DFT results

PdPbF6 [R-3m, #166]
functional: PBEsol+DMFT
maximum dynamically screened moment of a d shell in the paramagnetic state: 0.049 μ_B
maximum equal-time d-shell moment: 1.020 μ_B

pyrochlore Lu2V2O7, at 4 GPa
functional: PBEsol+DMFT
maximum dynamically screened moment of a d shell in the paramagnetic state: 0.984 μ_B
maximum equal-time d-shell moment: 1.524 μ_B

Co3NiAl2 [Cm, #8]
functional: PBEsol+DMFT
maximum dynamically screened moment of a d shell in the paramagnetic state: 0.499 μ_B
maximum equal-time d-shell moment: 1.495 μ_B
QP mass enhancement: 1.685

Ru2Co5Ni3 [P3m1, #156]
functional: PBEsol+DMFT
maximum dynamically screened moment of a d shell in the paramagnetic state: 1.088 μ_B
maximum equal-time d-shell moment: 1.717 μ_B
QP mass enhancement: 2.186